AsIF3 [Pc] was studied in r2SCAN+rVV10, where its real relative permittivity (n² − k²) at 633 nm equals 0.19 and its imaginary part of the dielectric constant at a wavelength of 633 nm equals 1.6.